gaseous Ir(PF3)2, name: bis(trifluorophosphine)iridium; B2GP-PLYP-D3(BJ)//ωB97X-D3(BJ) (remark: not checked against measurements); IP_ad 7.56 eV; EA_vert 2.18 eV; electron affinity (adiabatic) 2.97 eV; vertical detachment energy (VDE) of the anion 3.67 eV
In in place of one Ru atom 0.2 Å below the Ru/Si-terminated CsCl-type RuSi(110) surface, In relaxes off the site; rev-vdW-DF2; z(In) − z(top atoms of clean surface) 0.98 Å; shift of In from its lattice site 1.15 Å; In–Si NN distance 2.87 Å; In–Ru NN distance 2.94 Å; q_Bader(In) 0.47 e; max. host atom displacement 0.22 Å
Mo(110), with half a layer of O in threefold hollows (2×1), C atom (bonded to 3 H and Ga, and to Mo of the surface) of intact adsorbed GaMe3, coverage 0.89 per nm²; PBEsol ΔSCF on r²SCAN+rVV10 geometries (remark: not checked against measurements; at best metastable, as a reacted form is lower); C 1s XPS chemical shift vs. gas-phase Ga(CH3)3 (C bonded to 3 H and Ga) after adding the surface's pre-adsorption work function -1.09 eV
Ir(cyclo[C(CHCH₃)CHCHCHCH])(cod)* → Ir(cod)* + cyclo[C(CHCH₃)CHCHCHCH]* on Ir(211), cod: 1,5-cyclooctadiene; RPBE//rev-vdW-DF2 (remark: this method puts whole depositions too far uphill); ΔE of reaction with adsorbates at infinite separation -1.53 eV